Formula & Symmetry & System & Functional & Remark & Isotropic ²⁹Si hyperfine coupling a [MHz] & Axial ²⁹Si hyperfine coupling b (A∥ = a + 2b) [MHz] \\
\hline
3C-SiC & F-43m & Be on Si's site, 3C polytype, charge 0, spin 1, about C2v symmetry, nucleus: Si with 4 C at 1.87 to 1.90 Å, 1.87 Å from the atom with the most spin, mean of 4 alike & r2SCAN on HSE06 geometries & the isotropic part lacks core polarization & 11.5 & -0.48 \\